DFT results

Formula  Space group  System  Theory  Remark  Result
(101) surface of α-cristobalite SiO$_2$ with 4.9 Q³ silanols/nm²  -  band of the bend of OH bonded to Si (mixed with the Si-O stretch of OH bonded to Si; the higher in wavenumber of 2 such; one mode per cell) at the reacting site before the step O-HfCl3* + NH3 → O-HfCl2(NH2)* + HCl (earlier: HfCl4 binds at O-H and loses Cl as HCl), 1.6 nm² cell  PBEsol  such values missed their lab check in r2SCAN+rVV10  harmonic normal-mode frequency 908 cm^-1
aqueous reaction with reactants H2O and AlCl2(SbH2)(H2O) and products AlCl2(OH)(H2O) and SbH3  -  1 mol dm⁻³ in pure water, undissociated forms, no explicit solvent  ωB97M-V/SMD//B3LYP-D4  checked against only a few measurements  reaction free energy at 25 °C -84.5 kJ mol⁻¹; ΔE$_{rxn}$ (electronic) -63.0 kJ mol⁻¹
H loss from SiH$_3$Cl* to give SiH$_2$Cl* and H* on the Si-terminated (111) facet of CoSi$_2$ already carrying 5.4 Co adatoms per nm²  -  1.12 nm² cell  optB88-vdW//rev-vdW-DF2  the same calculation in rev-vdW-DF2 missed its lab check on clean surfaces' barriers; an adsorbed state may be short-lived; it may split as it lands; DFT didn't follow the whole path; the top lies below the separated reactants or products  activation energy from the adsorbed reactant -0.01 eV
OH on AlN(10-10) with every top Al capped by one NH$_2$ and every top N capped by one H  -  coverage 1.08 per nm², intact  ωB97M-V//r²SCAN+rVV10  not checked against measurements  adsorbate binding energy E$_b$ (more negative = stronger binding) -0.55 eV
beta-Ga$_2$O$_3$  -  S-vacancy pair ($\mathrm{S_{O}}$–$\mathrm{v_{Ga}}$), on the Ga site with 4 O neighbours at a mean 1.84 Å and the O site with 3 Ga neighbours at a mean 1.87 Å, net spin 0 μB at charge +3 and 1 μB at charge +2  HSE06  it has rearranged away from the named sites; the same atoms are lower as another defect; one charge is never the lowest (negative U)  ΔQ (+3/+2) 6.01 amu^½ Å; largest single-atom relaxation between charge states +3 and +2 0.63 Å
interstitial H in a stack of amorphous HfO2 and amorphous SiO2 between TiN(001) electrodes with 1.7 more O per nm²  -  8.5 Å from the electrode's outer plane at interface 1 (with the amorphous HfO2) and 3.7 Å from the boundary between the oxides, in the amorphous HfO2, 8.6×10¹³ per cm²  HSE06  one site in one model; includes a wider rearrangement of the stack; a lone defect's would differ; only one void was searched; not checked against measurements  defect formation energy for electrons exchanged with the electrode Fermi level, with respect to H$_2$ molecules -0.26 eV
reaction of SiBr(OH)$_3$ with H$_2$O to form Si(OH)$_4$ and HBr in the gas phase  -  -  ωB97M-V//ωB97X-D3(BJ)  -  H(products) − H(reactants) at 298 K -23.4 kJ mol⁻¹; reaction free energy ΔG at 100 °C and 1 bar -18.0 kJ mol⁻¹; reaction free energy ΔG at 200 °C and 1 bar -16.7 kJ mol⁻¹; reaction free energy ΔG at 300 °C and 1 bar -15.6 kJ mol⁻¹; reaction free energy ΔG at 400 °C and 1 bar -14.7 kJ mol⁻¹
intermetallic Ni$_3$Al  Pm-3m, No. 221  L12 structure, in tension along [110], other stresses relaxed  RPBE  not checked against measurements  ε$_{eng}$ at peak tensile stress 7.5 %
hafnium zirconium oxide HfZrO$_4$  Pc, No. 7  La-Ti pair ($\mathrm{La_{Zr}}$–$\mathrm{Ti_{Hf}}$), polar orthorhombic phase, Hf and Zr in alternate (001) planes, charge -2, spin 1/2, about C1 symmetry, nucleus: O with 1 Hf at 2.08 Å, 2 Zr at 2.08 to 2.19 Å and 1 Ti at 2.48 Å, 2.48 Å from the atom with the most spin  DD-PBE0 on HSE06 geometries  -  a$_{iso}$(¹⁷O) -2.94 MHz; anisotropic part b of the ¹⁷O hyperfine interaction (A∥ = a$_{iso}$ + 2b) -0.96 MHz; ¹⁷O C$_Q$ -1.19 MHz; spin-up minus spin-down electron count in the atom's Voronoi cell 0.009 electrons
amorphous phase of In-Ga-Zn-O with 1:3:6 cation stoichiometry  -  Zn atom (bonded to 3 O; to 4 O without the defect; 1.88 Å from the defect) at an O vacancy (charge 0; the missing O was bonded to 4 Zn; nearest metals Zn at 1.6 Å, Zn at 1.8 Å, Zn at 1.9 Å, Zn at 2.6 Å and Ga at 3.5 Å)  HSE06 on r²SCAN geometries  such values missed their lab check; a learned potential made the glass  ⁶⁷Zn quadrupole coupling constant (C_Q) -13.2 MHz
V_O near the interface of orthorhombic HfO$_2$ with its (100) face on amorphous SiO$_2$  -  1.8 Å into the orthorhombic HfO2 from interface 2, at a site bonded to 3 Hf  TASK  one site in one model; shallow levels aren't counted  lowest-energy charge state with the Fermi level at the valence-band maximum of orthorhombic HfO$_2$ 2 e; preferred charge state with E$_F$ at the bottom of the conduction band of orthorhombic HfO$_2$ -2 e
amorphous HfO2 on amorphous Al2O3  -  Hf atom (bonded to 6 O at 1.99 to 2.22 Å; 2.4 Å from the defect's centre; 1.7 Å into the amorphous HfO2 from the interface) at an O vacancy (charge +2; 0.1 Å into the amorphous Al2O3 from the interface) in a stack  HSE06  one small model of the interface; includes a wider rearrangement of the stack; atoms move off their sites; a lower structure may be missing  IAO partial charge on Hf in the ground state 1.57 e
amorphous In-Ga-Zn oxide (In:Ga:Zn = 1:4:1)  -  Zn atom (neighbours O at 1.92, 1.92, 1.97 and 1.99 Å; nearest metal Ga at 3.10 Å; 3.15 Å from the defect) at interstitial H (charge +1; as a hydroxyl; nearest metals Ga at 2.3 Å, In at 2.8 Å, Ga at 3.0 Å, Zn at 3.1 Å and Ga at 3.2 Å)  r2SCAN  such values missed their lab check; a learned potential made the glass; includes a lasting rearrangement of the glass; the sign means little, as η is near 1  ⁶⁷Zn quadrupole coupling constant (C_Q) 12.3 MHz; asymmetry parameter η of the electric field gradient tensor 0.97
Cs adatom on free-standing monolayer h-BN  -  -  HSE06  the electrons may not be bound; such values missed their lab check  E(+1/0) - E$_{VBM}$ 3.50 eV; ε(+1/0) vs. vacuum -3.07 eV
pristine W(110)  -  surface W atom (bonded to H and 10 W, and to Se of the adsorbate; 0.1 Å above the adsorbate-free surface's top heavy atom) beside reacted H2Se (split into Se (on W) and 2 × H (on W)), coverage 0.88 per nm²  RPBE ΔSCF on r²SCAN+rVV10 geometries  its lab check passed, but had no case like this; other products may be lower  W 4f7/2 core-level binding energy (CLBE, Fermi-level reference, aligned to one measured peak) 31.39 eV; W 4f7/2 binding energy shift relative to the substrate peak 0.00 eV
vacant O site near the interface of SiO$_2$ on both polar faces of GaN  -  1.2 Å into the amorphous SiO2 from interface 1, the Ga face, (0001), of GaN against SiO2, total charge 0, reaction: the O vacancy + H2 → 2 H on its cations  r²SCAN+rVV10  one path at one site in one model; not checked against measurements  ΔE = E$_{final}$ − E$_{initial}$ -0.84 eV
O/Ru(0001) at a coverage of 15.9 atoms/nm²  -  recoil ejection of O from the surface, kick along the outward normal to the O atom, which has 3 O-Ru bonds to the surface and is outermost, 0.76 nm² cell at 0 K  PBEsol on r²SCAN geometries  the same calculation in r2SCAN missed its lab check on differences between elements' cohesive energies  unrelaxed removal energy of neutral O (all atoms fixed) 5.30 eV
F⁻-induced Si–N bond scission in Si(NH$_2$)$_2$(OH)-NHSiH$_3$ (a cluster representing silicon nitride) in water  -  2 further explicit waters, etchant at 1 mol/L, associative path  ωB97M-V/SMD//B3LYP-D4  this method missed its lab check  electronic energy change on forming the reactant complex from the isolated reactants -54.5 kJ mol⁻¹; ΔE‡_el (separated reactants → TS1, Si-F bond formation) -22.8 kJ mol⁻¹; ΔE$_{el}$ (separated reactants → INT1 adduct) -50.4 kJ mol⁻¹; electronic energy of TS2 (H transfer) relative to the separated reactants -3.1 kJ mol⁻¹; electronic energy of the second intermediate (adduct) relative to the isolated reactants -12.1 kJ mol⁻¹; E$_{elec}$ of the Si–N cleavage/H-transfer transition state TS3 relative to the sum of the isolated reactant energies -5.5 kJ mol⁻¹
Si(111):H (1 H per top Si) + 5.2 HCl/nm²  -  recoil ejection of SiHCl2 from the surface, kick along the outward normal to the group SiHCl2 as a whole, which has 1 Si-Si bond to the surface and whose Si lies 2.82 Å below the highest atom, 1.15 nm² cell at 0 K, one trajectory after a recoil of 4.954 eV  r²SCAN molecular dynamics  -  upward displacement of the SiHCl$_2$ after 346.19 fs 3.51 Å; upward displacement of the SiHCl$_2$ after 477.92 fs 4.01 Å
initially bare (110) surface of rutile SnO$_2$ after exchanging 0.8 oxygen atoms per square nanometer for 2 bromine atoms apiece  -  reaction O(surface) + 2 HBr(g) → 2 Br(surface) + H2O(g), 1.29 nm² cell  rev-vdW-DF2//r²SCAN+rVV10  not checked against measurements; sensitive to the slab's thickness  average reaction energy from zero to this coverage -2.22 eV
indium aluminum arsenide InAl$_3$As$_4$  P-43m, No. 215  interstitial Si atom ($\mathrm{Si_{i}}$), an ordered alloy  DD-RSH-CAM  a lower state may be missing; this method missed its lab check  E(+2/0) - E$_{VBM}$ 1.09 eV; E$_{CBM}$ - E(+2/0) 1.17 eV
MgZnO$_2$ (Pmc21) with 6.25% of the Mg sites occupied by Ta (1.3×10²¹ cm⁻³)  -  ordered alloy, periodic array of neutral dopants, at the undoped r2SCAN lattice, site symmetry 1, no spin-orbit coupling  LAK on r²SCAN geometries  the same calculation in HSE06 missed its lab check; another form is close in energy, and other methods may prefer it  Fermi level position with respect to the valence band edge (E$_F$ − E$_v$) 4.036 eV; blue shift of the absorption edge 1.194 eV; m*$_{opt}$ (electrons) 0.642 m_e; plasma energy E$_p$ without background dielectric screening 1.69 eV
clean bixbyite In$_2$O$_3$(111) surface  -  Cl atom (in Cl2HSi; bonded to Si; Cl-Si 2.02 Å) of reacted SiHCl3 (split into Cl2HSi (on O) and Cl (on In)), coverage 0.56 per nm²  r²SCAN+rVV10  other products may be lower  height above the topmost non-hydrogen atom of the adsorbate-free surface 2.6 Å
hydrogen-free a-SiOC containing 9 at.% carbon (Si$_{42}$C$_{10}$O$_{64}$ cell)  -  reaction Si-C + HBr → Si-Br + H-C of one molecule with one Si-C bond, at one 1.97 Å bond picked for a low product, with the attacked Si bonded to 3 O and 1 C, and the leaving C to 4 Si at angles of 100°, 110° and 111° to the bond  transition-state theory on r²SCAN+rVV10  not checked against measurements; the glass is a bond-switching model; other bonds change too; the highest of 2 saddles; a higher saddle may lie on the way; no tunnelling or back reaction  common logarithm of the preexponential factor A in s⁻¹ (T = 900 °C, zero-point contribution included) 11.2